TiCu2Pd intermetallic in P4/mmm; WC (remark: doubtful: it includes the strain energy of another functional's geometry); mixing enthalpy with respect to Pm-3m TiPd3 and Pm-3m TiCu3 21.08 meV/atom
Ti2Cu5Pd intermetallic in I4/mmm; DFT-PBEsol (remark: doubtful: the cell and its end members may not have kept one structure); mixing enthalpy with respect to Pm-3m TiPd3 and Pm-3m TiCu3 13.88 meV/atom